Q: What does DFT-HSE06 give for I6Na2RbY (space group R3)?
A: The calculated smallest direct gap is 4.52 eV.

Q: What does DFT-HSE06 give for Rb3SbSe3 (space group P213)?
A: The calculated smallest direct gap is 3.17 eV.

Q: What does DFT-HSE06 give for CuO2Rb (space group Cmcm)?
A: The calculated smallest direct gap is 3.42 eV.

Q: What does DFT-HSE06 give for GeHf3O8 (space group I-42m)?
A: The calculated smallest direct gap is 6.57 eV, the ρ is 9.44 g/cc and the E_compound − E_competing phases is 16 meV per atom.